First-principles data

Pt7Ag5 in P2/m, neutral Ag-on-Pt antisite (next to 5 Ag and 7 Pt), 24-atom cell, Pt-rich
functional: r2SCAN-L
remark: doubtful: it includes the strain energy of another functional's geometry
energy of formation: -0.12 eV

MgHfRh4Zn2 in P4/mmm, neutral Zn vacancy (site 2 of 2), 32-atom cell
functional: r2SCAN
average nearest-neighbor outward relaxation at the defect site: 0.008 Å
maximum host-atom displacement: 0.034 Å